DFT results

Ra4Sr2Se5S in C2/m | PET-MAD-S 1.6+D3(BJ) (machine-learned potential) | bulk modulus B: 39 GPa
Cu2PdZn4 in I4/mmm | PBEsol | bulk modulus B: 123 GPa